Mg3ZnSc8Se16 (P-4m2) / r2SCAN+rVV10 / net moment 0.00 μB per atom
ordered KIn₀.₅Ga₀.₅Te₂ (I4̄2m, no. 121) / r2SCAN+rVV10 / net moment 0.00 μB per atom
BeGeAs₂ (Pna2₁, no. 33) / r2SCAN+rVV10 / net moment 0.00 μB per atom
InTi₈Si₁₅O₄₇F (P1, no. 1) / r2SCANh / net moment 0.00 μB per atom
Sc₆V₂₄C₂₅ (P4/m, no. 83) / r²SCAN / net moment 0.00 μB per atom
Cs₃SbO₄ (Pnma, no. 62) / r2SCAN+rVV10 / net moment 0.00 μB per atom
LBO (LiB₃O₅) / r²SCAN / net moment 0.00 μB per atom
AgCdAuSnS₄ (I4̄, no. 82) / r2SCAN+rVV10 / net moment 0.00 μB per atom